Compound & System & Theory & Remark & Result \\
\hline
InGaZnO$_{4}$ in a low-density amorphous state at 5.53 g/cm³ & In atom (bonded to 6 O; 3.60 Å from the defect) at an O vacancy holding two H (charge +2; as one H on metal and a hydroxyl; the missing O was bonded to 2 In and 1 Zn; nearest metals In at 2.1 Å, In at 2.1 Å, Zn at 2.6 Å, Zn at 3.6 Å and Zn at 3.6 Å) & HSE06 on r²SCAN geometries & such values missed their lab check, which had only other elements; a learned potential made the glass & ¹¹⁵In NMR quadrupolar coupling parameter C_Q -171 MHz \\
F-terminated α-cristobalite SiO$_{2}$(101) (4.9 F nm⁻²) & etch step (*O)3SiF + COF2(g) → (*O)2SiF2 + *OCOF (COF2 breaking the Si-O back bond), 1.63 nm² cell & HSE06-D3(BJ)//r²SCAN+rVV10 with a CCSD(T) cluster correction & r2SCAN+rVV10 missed its lab check on barriers & E$_{a}$ (from the adsorbed state) 2.22 eV; E(TS) − E(separated reactants) 1.97 eV; reverse activation energy 1.69 eV; overall E$_{a}$ (max. rise from any state to a later state) 2.22 eV \\